According to r²SCAN+D3(BJ), K2CaCl4 in No. 12 has a lowest q = 0 optical phonon frequency ν_opt (minus sign if imaginary) of 68.67 1/cm, an ε∞ (isotropic average) of 2.528 and a polarization-averaged long-wavelength refractive index of 1.590.
According to LDA, NbCo3Al2 in P4/mmm (at 10 GPa) has a mean atomic volume of 11.3 Å³/atom.
According to HISS, Ga8As5Sb3 in R3m (on the lattice of Al8As5Sb3) has a theoretical band-gap energy of 0.40 eV.
According to HSE06, SrCa2NSb in No. 123 has a theoretical minimum vertical band gap of 0.953 eV and a directional harmonic mean hole mass ⟨1/mh*⟩⁻¹ of 0.208 m_0.
At the PBEsol level, Hg3SSeTe in P3m1 (remark: doubtful; metallic, and in good metals electrons carry most of the heat; the lattice part leaves out scattering by electrons, so may be too high) shows a κl,avg (300 K) of 0.693 W/(m·K), a lattice contribution to the thermal conductivity normal to the c axis at 300 K of 0.684 W/(m·K), a κph ∥ c at 300 K of 0.711 W/(m·K) and a mean κ_lat of the monoisotopic crystal at T = 300 K of 0.694 W/(m·K).
At the rMS-RPBEl level, CsRbPb2STe2 in Cm (+3.6% shear strain between [001] and [010]) shows a theoretical minimum vertical band gap of 1.477 eV.
According to MACE-MPA-0 (machine-learned potential), vanadium(II) oxide in No. 129 (+1.5% shear strain between [100] and [001]) (remark: doubtful: it relaxed to a cell whose proportions differ from the given one's by over 8%) has a strain energy per atom of 0.407 meV atom⁻¹ and a τ of 0.789 GPa.
According to TPSS, NiCuSb2 in No. 164 (+2% biaxial strain in the (11-20) plane, other dimensions held) has a density of states within about 0.2 eV of the Fermi energy of 0.385 states/eV per atom and a Fermi velocity averaged over the Fermi surface of 7.292 10⁵ m/s.
At the r2SCAN level, HfZrSi4C6 in No. 8 shows an E_f of -0.19 eV atom⁻¹.
According to PBEsol+D3, InAl4P5 in No. 82 has a mean atomic volume of 21.0 Å³/atom.
At the HSE06 level, YAlSn in No. 187 shows a bulk modulus B of 69 GPa.
At the HSE06 level, Cd2MgS2Te in No. 119 shows a lowest q = 0 optical phonon frequency ν_opt (minus sign if imaginary) of 42.30 1/cm.